S-adsorbed Ag(111) (θ = 4.6 S/nm², initially adsorbate-free surface), 0.86 nm² cell / r2SCAN+rVV10 (remark: a rebuilt layer, which a real surface needn't reach; this method missed its lab check on level shifts) / work function: 5.39 eV / Δφ vs. the unmodified surface: 0.88 eV
adsorbed N(CH₃)₂ on Al/Cu-terminated θ-CuAl₂(101), 1.41 nm² cell / rev-vdW-DF2 (remark: the surface itself rearranges) / work function for an areal density of 5.0 adsorbates per nm²: 3.44 eV / Δq_Bader per adsorbate (mean, negative for electron gain) at 5.0 nm⁻²: -0.78 e / work function for an areal density of 5.7 adsorbates per nm²: 3.44 eV / Δq_Bader per adsorbate (mean, negative for electron gain) at 5.7 nm⁻²: -0.74 e
an adlayer of chd on Rh(100), 1.16 nm² cell, chd: 1,3-cyclohexadiene / rev-vdW-DF2 (remark: at best metastable in rev-vdW-DF2; a forced packing, past saturation) / work function for an areal density of 5.2 adsorbates per nm²: 3.54 eV / Δq_Bader per adsorbate (mean, negative for electron gain) at 5.2 nm⁻²: -0.25 e